Calculated properties

Task: estimate the GGA-PBEsol result for Pd7BiTe2 in I4/mmm, #139.
Answer: formation energy from the elements -0.24 eV atom⁻¹

Task: estimate the LDA result for H substituting for O (site 2 of 5) in SiO2 in Cmc21 (1 in 16) (remark: doubtful: it includes the strain energy of another functional's geometry).
Answer: energy of substitution 7.06 eV

Task: estimate the GGA-PBEsol result for the (010) surface of InAlSe2 in Cc (8.7 Å film).
Answer: electron affinity χ 3.32 eV

Q: What does HSE06+D3(BJ) give for a neutral vanadium-site vacancy (9-fold site) in V3Te2 in I4/mmm, #139 (25-atom cell, Te-rich) (remark: doubtful: it includes the strain energy of another functional's geometry)?
A: The E_form is 1.81 eV.

Q: What does r²SCAN give for Se substituting for S (site 2 of 2) in AgAlS2 in Pna21 (1 in 16)?
A: The unit-cell edge length a is 6.628 Å, the b-axis lattice constant is 8.028 Å, the cell length c is 6.469 Å, the average distance from the impurity site to the 4 nearest atoms is 2.524 Å and the lattice volume change on a per-atom basis is 0.939 %.

Task: estimate the TPSS result for a neutral Zr-on-Y antisite defect in YZrN2 in P4/mmm, #123 (32-atom cell).
Answer: electronic density of states near the Fermi level (within about 0.4 eV) 0.253 states/eV per atom

Q: What does PET-OMAD-S (machine-learned potential) give for Sc8AgGa2 in C2/m, #12?
A: The atomic volume is 21.3 A^3/atom.

Q: What does LDA give for a neutral K vacancy in K2Po in Fm-3m (24-atom cell)?
A: The calculated max. energy gap near EF is 1.517 eV and the calculated energy separation between the highest filled and lowest empty states is 0.000 eV.

Q: What does N12 give for the (010) face of VMo3 in Immm, #71 (4.4 Å film)?
A: The electronic density of states near the Fermi level (within about 0.2 eV) is 1.358 states/eV per atom.

Q: What does LC-ωPBE give for K3NbO8 in I-42m, #121?
A: The calculated max. energy gap near EF is 10.51 eV and the calculated energy separation between the highest filled and lowest empty states is 10.51 eV.

Task: estimate the r²SCAN+SOC result for Ta3Nb8 in C2/m, #12.
Answer: electronic density of states near the Fermi level (within about 0.4 eV) 1.355 states/eV per atom

Q: What does MEAM (force field) give for the (100) face of Co7Pt3 in C2/m, #12 (12.8 Å film)?
A: The surface energy σ is 2.49 J/m².

Q: What does PBEsol+DMFT give for a neutral Cl-site vacancy (next to 1 Mn) in NaTl2MnCl6 in I4/m, #87 (30-atom cell)?
A: The largest screened d-shell local moment in the paramagnetic phase is 4.833 Bohr magnetons and the maximum short-time (τ = 0) d-shell moment is 4.849 Bohr magnetons.

Q: What does r²SCAN give for a neutral Sc-site vacancy (site 3 of 4) in Sc5Al3N8 in P4mm, #99 (32-atom cell) (remark: doubtful)?
A: The total magnetization of the cell is 0.333 Bohr magnetons and the largest atomic spin magnetic moment is 0.459 Bohr magnetons.

Q: What does r²SCAN give for Au replacing Pt (site 1 of 2) in Ni3Ti-type TiPt3 (2.78% Au)?
A: The electronic density of states near the Fermi level (within about 0.4 eV) is 0.520 states/eV per atom.

Task: estimate the rev-vdW-DF2 result for a (100)-oriented film of ZrPd2Zn2 (about 11 Å thick (on the ordered crystal's own axes), with Au for the outermost Pd).
Answer: electronic density of states near the Fermi level (within about 0.2 eV) 0.691 states/eV per atom

Q: What does LDA give for a neutral Te-site vacancy (site 3 of 3) in Hf2Zr2S5Te3 in P1, #1 (24-atom cell, from the pure elements) (remark: doubtful: it includes the strain energy of another functional's geometry)?
A: The E_form is 3.03 eV.

Q: What does PET-OMat-S (machine-learned potential) give for Hf2TiGe2 in P4/mbm, #127?
A: The formation energy from the elements is -0.69 eV atom⁻¹.

Task: estimate the HSE result for Cd replacing Al in In3AlAsSb3 in Pmm2, #25 (1 in 4) (remark: doubtful: it includes the strain energy of another functional's geometry).
Answer: energy of substitution 0.82 eV

Q: What does TM give for La replacing Ce in CeMnNi4 in F-43m, #216 (1 in 4)?
A: The electronic density of states near the Fermi level (within about 0.4 eV) is 0.889 states/eV per atom, the degree of spin polarisation around EF is -37.41 %, the total magnetization of the cell is 20.23 Bohr magnetons and the largest atomic spin magnetic moment is 3.858 Bohr magnetons.

Task: estimate the HSE result for a neutral Ru-on-Mo antisite defect in MoRu4Al3 in I4/mmm, #139 (32-atom cell).
Answer: electronic density of states near the Fermi level (within about 0.4 eV) 0.377 states/eV per atom

Q: What does LDA give for U2SbN2 in P-3m1, #164?
A: The electronic density of states near the Fermi level (within about 0.4 eV) is 1.918 states/eV per atom, the degree of spin polarisation around EF is 50.25 % and the largest atomic spin magnetic moment is 0.985 Bohr magnetons.

Task: estimate the HSE result for a neutral Te-site vacancy (site 3 of 3) in Pb4SnSe2Te3 in Imm2, #44 (30-atom cell).
Answer: mean outward relaxation of the nearest neighbours around the defect -0.147 Å and maximum atomic displacement in the host lattice 0.462 Å

Task: estimate the r²SCAN result for Ag replacing Pt (site 2 of 3) in SrPt3 in C2/m, #12 (1 in 27).
Answer: energy of substitution 0.13 eV

Q: What does HSE give for Gd replacing Y in YCu2Zn3 in P6/mmm, #191 (1 in 6)?
A: The electronic density of states near the Fermi level (within about 0.4 eV) is 0.394 states/eV per atom, the degree of spin polarisation around EF is -1.11 %, the total magnetization of the cell is 7.409 Bohr magnetons and the largest atomic spin magnetic moment is 7.186 Bohr magnetons.

Task: estimate the GGA-PBEsol result for MgZnTe2 in I-42d.
Answer: calculated band gap 1.77 eV

Task: estimate the GGA-PBEsol result for the (10-10) face of Ca2CuAl3 in P6_3/mmc, #194 (14.5 Å film).
Answer: electronic density of states near the Fermi level (within about 0.2 eV) 0.511 states/eV per atom

Task: estimate the GGA-PBEsol result for CoCr2Se4 in C2/m.
Answer: atomic volume 17.2 A^3/atom

Q: What does GGA-PBEsol give for a neutral La-site vacancy (next to 1 Ir) in La5IrGa2 in Pbam, #55 (32-atom cell, from the pure elements)?
A: The E_form is 2.74 eV.

Task: estimate the r²SCAN+SOC result for the (110) face of MgRhSb in F-43m, #216 (6.6 Å film).
Answer: electronic density of states near the Fermi level (within about 0.2 eV) 0.517 states/eV per atom

Q: What does PET-OMAD-S (machine-learned potential) give for CdSnWO6 in P4_2nm, #102 (remark: without LO-TO splitting)?
A: The highest phonon wavenumber at q = 0 (without LO–TO splitting) is 837 1/cm.

Task: estimate the LDA result for neutral O in an interstitial position in Nb4NiP in P4/mcc, #124 (24-atom cell).
Answer: electronic density of states near the Fermi level (within about 0.4 eV) 0.790 states/eV per atom